bare Cu(111) as against amorphous SiO2 with 4.1 × 10¹⁴ OH/cm², initial uptake of bis(hexafluoroacetylacetonato)copper with no inhibitor, P_prec = 10 Pa by transition-state theory on optB88-vdW//r2SCAN+rVV10 (no better than guessing on published processes) (remark: r2SCAN+rVV10 missed its lab check on sticking probabilities; first steps on ideal surfaces, not a film's selectivity; one patch of a glass that a learned potential made; the limits are for a further step that takes 1 s or no time; the slab has a lower form; this approach missed its lab check on selectivity; uptake on Cu(111) may be too high) → lower limit of log10 r_uptake(Cu(111)) − log10 r_uptake(SiO2) at 150 °C 0.0, lower limit of log10 r_uptake(Cu(111)) − log10 r_uptake(SiO2) at 350 °C 0.1, upper bound of log_10(r_Cu(111)/r_SiO2), r = uptake rate, at 150 °C 1.0, upper bound of log_10(r_Cu(111)/r_SiO2), r = uptake rate, at 350 °C 1.8